Task: estimate the the Boltzmann equation for a metal (r²SCAN, scaled by Ziman's formula, with PBEsol's spin-orbit correction) result for Ta3Se2 in I4/mmm.
Answer: phonon-limited resistivity at 77 K from the Ziman formula (r2SCAN, including any spin-orbit correction) 6.76 μΩ cm

Task: estimate the r²SCAN+U result for LiNi$_{3}$O$_{4}$ in C2/m.
Answer: mean free path at which the normalized cumulative κ$_{ph}$ reaches 0.5 at 300 K in r²SCAN+U BTE calculations 44.9 nm and four-phonon contribution to the total scattering of heat-carrying phonons at 300 K (r2SCAN+U) 9.25 %

Task: estimate the HSE06 with spin-orbit coupling where it matters, at 300 K result for K$_{2}$Zn$_{2}$O$_{3}$ in P2$_{1}$/c.
Answer: electron density-of-states effective mass (HSE06) 0.31 m0

Task: estimate the r²SCAN result for Ca2FeTaO6 in P21/m.
Answer: largest local moment 3.87 μB, magnetization 0.00 T and energy gain of the FM state over the most stable alternative spin configuration -130 meV per magnetic atom

Task: estimate the r²SCAN+U result for MnGeF6 in Fm-3m.
Answer: ΔE$_{f}$ -2.8 eV atom⁻¹

Q: What does Boltzmann equation in the hybrid HSE06 give for MgZnSe2 in Pmn21 (temperature: 300)?
A: The direction-averaged lattice thermal conductivity κ$_{lat}$ at 300 K from the HSE06 phonon BTE is 12.99 W/(m·K), the lowest principal lattice thermal conductivity (LTC) at 300 K from an HSE06 phonon BTE calculation is 12.40 W/(m·K), the max-to-min anisotropy ratio of the phonon thermal conductivity at 300 K from HSE06 BTE calculations is 1.13, the mean frequency-normalised phonon linewidth at 300 K from HSE06 Boltzmann transport is 0.80 % and the coherence fraction κ$_{C}$/κ$_{L}$ at 300 K (HSE06, BTE) is 1.00 %.

Task: estimate the r²SCAN+rVV10 result for CsLiZnTe2 in I-4m2.
Answer: calculated minimum direct band gap 2.07 eV

Task: estimate the r²SCAN result for ordered BaHf$_{0.5}$Ti$_{0.5}$O$_{3}$ in P4/mmm.
Answer: V/N 14 Å³/atom

Q: What does r²SCAN+rVV10 give for Li$_{2}$MgH$_{4}$ in Pbam?
A: The lattice thermal conductivity along the a axis at 300 K from the Boltzmann transport equation with r2SCAN is 5.72 W/(m·K), the b-axis lattice thermal conductivity at 300 K from the Boltzmann transport equation with r2SCAN is 5.23 W/(m·K), the κ$_{L}$,c(300 K) from DFT (r2SCAN) + phonon BTE is 9.48 W/(m·K), the Λ$_{50}$ at 300 K (phonon BTE, r2SCAN) is 14.2 nm, the isotopically pure average lattice thermal conductivity at 300 K (r2SCAN, BTE) is 7.02 W/(m·K) and the fractional four-phonon contribution to the inverse lifetime of heat-carrying phonons at 300 K from Boltzmann transport theory at the r2SCAN level is 15.2 %.

Task: estimate the r²SCAN+rVV10 result for ordered Mg$_{0.6}$Hg$_{0.4}$Se in C2.
Answer: shear modulus 15 GPa and Young's modulus of elasticity 41 GPa

Q: What does r²SCAN give for tetragonal CsN$_{3}$ in I4/mcm?
A: The ρ$_{calc}$ is 3.32 g/cm^3, the ΔE vs. competing phases is -14 meV per atom and the cohesive energy E$_{c}$ is 3.95 eV atom⁻¹.
In experiments on CsN3 (I4/mcm), the density is 3.5 g/cm³ (approximate).

Task: estimate the r²SCAN result for Be2GeSiN4 in Pc.
Answer: bulk modulus K 222 GPa

Q: What does Boltzmann equation in the hybrid HSE06 give for Cd2Sn2As3P in C2 (remark: k-mesh untested)?
A: The κ$_{lat}$ anisotropy (most conductive over least conductive direction) at T = 300 K in HSE06 is 1.11, the phonon thermal conductivity κ$_{ph}$ at 300 K in the direction of poorest heat conduction, calculated with HSE06 is 9.09 W/(m·K) and the direction-averaged lattice thermal conductivity κ$_{lat}$ at 300 K from the HSE06 phonon BTE is 9.69 W/(m·K).

Q: What does r²SCAN give for KCuZrTe$_{3}$ (001) in Cmcm (remark: perhaps lowered by a distortion)?
A: The specific surface energy is 0.2 J m-2.

Q: What does r²SCAN give for the (20-23) surface of CrAs in P63/mmc?
A: The work function φ is 4.6 eV.

Task: estimate the r²SCAN result for SrZn$_{2}$P$_{2}$ (10-11) in P-3m1.
Answer: specific surface energy 0.5 J m-2